DFT results

Compound, Symmetry, System, Method, Result
Cd4ZnTe5, R3m, interstitial H atom, r²SCAN+rVV10 with HSE06 band edges, transition level above valence band (+1/-1) 0.89 eV; transition level below conduction band (+1/-1) 0.68 eV
CrFe6Ge(101), P4/mmm, "terminated by 2 Fe over 2 Fe and 2 Fe and, on the other side, terminated by CrGe over 2 Fe", r²SCAN, mean surface energy 2.19 J/m²; mean tensile surface stress averaged over directions 1.7 N/m